Simulation summary

Crystal  Symmetry  Functional  Remark  Result
La3Pt4Al2  C2/m  DFT (r2SCAN)  -  absorption cross section per unit volume of a small sphere in water from 400 to 700 nm 19 μm²/μm³; absorption cross section per unit volume of a small sphere in water from 700 to 1350 nm 5.8 μm²/μm³
Ca2Au3Al4Ge2  Cmmm  DFT (r2SCAN)  -  ΔEf -0.63 eV atom⁻¹
K2Pd3PtSe6  R-3m  r2SCAN+rVV10  -  density-of-states mass of conduction electrons 1.6 m_e; NC (300 K) 5.2e+19 cm⁻³; energy of the next conduction band above the lowest one 0.17 eV; effective hole mass 1.9 m_e; hole DOS mass mdh 7.5 m_e; valence band effective density of states Nv at 300 K 5.2e+20 cm⁻³
RuPd3Pt4  I4/mmm  DFT (r2SCAN)  -  largest spin magnetic moment in an atom-centered sphere 1.81 Bohr magnetons
Ca4MnN4  Pnma  DFT (r2SCAN)  -  ΔE to next VB (same spin) 0.00 eV
Pd2Se3  Cmcm  r2SCAN+rVV10  -  nearest-neighbour Se–Se distance 2.37 Å; dNN(Pd–Se) 2.44 Å
Cs3Na2PuBr9  P-3m1  r2SCAN+rVV10  -  convex hull distance ΔE_hull 46 meV/atom; cohesion energy 3.29 eV atom⁻¹; ρ 4.34 g/cm3; DFT+SOC formation energy -1.859 eV atom⁻¹
LaIrPdSi2  I-4m2  DFT (r2SCAN)  -  absorption cross section per unit volume of a small sphere in water from 400 to 700 nm 21 μm²/μm³; absorption cross section per unit volume of a small sphere in water from 700 to 1350 nm 7.1 μm²/μm³
C13H18N2O6  P-1  DFT (r2SCAN)  -  r2SCAN Eg w/o SOC 3.30 eV
K3Hg4F12  Im-3  DFT (r2SCAN)  -  unscreened Drude plasma energy 1.87 eV; lowest plasmon energy 1.23 eV; above-plasmon transparency window width 3.02 eV; opaque-surface solar absorptance α_sol 79 %; fraction of daylight transmitted by a 10-nm-thick film 97 %; average interband ε₂ between 800 and 2500 nm 0.19
Nb3In  Pm-3n  DFT (r2SCAN)  elastically unstable  ρ 8.75 g/cm3
Pd2Au5Zn5  C2/m  DFT (r2SCAN)  -  absorption cross section per unit volume of a small sphere in water from 400 to 700 nm 27 μm²/μm³; absorption cross section per unit volume of a small sphere in water from 700 to 1350 nm 1.8 μm²/μm³
AgCuP2O6  C2/c  hybrid DFT (HSE06)  -  calculated min. direct gap 3.37 eV; calculated Eg (with SOC) 3.29 eV
Y2Pd3PtIn2  P3m1  DFT (r2SCAN)  -  ΔEf -0.94 eV atom⁻¹
SrPdPtBi2  P2_1/m  r2SCAN+rVV10  -  unscreened Drude plasma energy 3.86 eV; minimum unscreened ħω_p over polarizations 2.98 eV; lowest plasmon energy 11.11 eV; Q_LSP (−ε′/ε″) at 633 nm 0.39; opaque-surface solar absorptance α_sol 43 %; fraction of daylight transmitted by a 10-nm-thick film 44 %
SrLaMnTiO6  P1  r2SCAN+U  -  average Bader charge of Sr 1.62 e; average Bader charge of La 2.16 e; average Bader charge of Mn 1.84 e; average Bader charge of Ti 2.34 e; average Bader charge of O -1.33 e